Simulation summary

Within r²SCAN linear response, MgNi2WN4 [I4/mmm] is found to have a θCW (linear response) of -648 K. Within r²SCAN linear response, triclinic Fe3O2F5 [P-1] (transition: Curie) is found to have a θCW (linear response) of -945 K and a magnon bandwidth from linear-response theory of 111 meV.